Computed values

Sc2RuZn4 (P4/nmm), Zr substituting for Sc (10-fold site), 1 in 8 / PBEsol / average DOS within approximately ±0.4 eV of the Fermi level 0.320 states/eV per atom
Ba2GeTe5 (Cm) / r2SCAN / average DOS within approximately ±0.4 eV of the Fermi level 0.128 states/eV per atom
W3TaS4Se4 (Pm, monoclinic), substitutional antimony impurity at the tungsten site (site 3 of 3), 1 in 6 / HSE06+D3(BJ) / average DOS within approximately ±0.4 eV of the Fermi level 0.275 states/eV per atom
Mg6InSn (P4/mmm), Tl substituting for In, 1 in 8 / PBEsol (remark: doubtful) / average DOS within approximately ±0.4 eV of the Fermi level 0.432 states/eV per atom